First-principles data

When a hydrogen interstitial defect in fluorite CaF2 (charge +1, D2h symmetry, atom: the defect's H, with 2 F and 2 Ca as neighbours) is calculated with DFT-r2SCAN, the on-site force constant (stiffest axis, with all other atoms held) is 10.1 eV/Å², the on-site force constant (middle axis, with all other atoms held) is 9.78 eV/Å², the on-site force constant (softest axis, with all other atoms held) is 3.56 eV/Å² and the harmonic zero-point energy with H less that with D is 76 meV.
We ran PBEsol on HSE06 geometries on the complex formed by hafnium substituting for aluminum and sulfur substituting for nitrogen in wurtzite AlN (space group P63mc) (charge +1, spin 1/2, about Cs symmetry, nucleus: Hf with 4 N at 2.03 to 2.40 Å and 1 S at 2.41 Å, part of the defect and with the most spin) (remark: hardly checked against measurements for such a metal; the orbital term is left out, and may be large; the isotropic part lacks core polarization) and found that its isotropic ¹⁷⁷Hf hyperfine coupling a is -21.1 MHz and its axial ¹⁷⁷Hf hyperfine coupling b (A∥ = a + 2b) is -11.3 MHz.